At the LAK + Boltzmann transport with a constant mean free path level, ScRe2O6 (space group P21/c) (r2SCAN structure, axes b < c < a) (remark: the same calculation in r2SCAN missed its lab check; so anisotropic that a polycrystal's value can lie far from the mean) shows an apparent carrier density from the size of the mean Hall coefficient at 295 K of 1.32 ×10²² cm⁻³ and a Hall mobility at 295 K per nm of mean free path of 1.74 cm²/(V s).